DFT-PBE run on cubic PtGaGe (space group F-43m) finished: energy of formation = -0.5 eV per atom
DFT (r2SCAN) run on hexagonal RaHfS3 (space group P63/mmc) finished: electronic permittivity = 7.27
r2SCAN+rVV10 run on Cs2TiO2F2 (space group Cm) finished: energy of formation = -3.0 eV per atom
PBEsol, fully quasi-harmonic run on TaIr (space group P4/mmm) finished: mean linear thermal expansion at 300 K in the full quasi-harmonic approximation by PBEsol = 7.3 10⁻⁶/K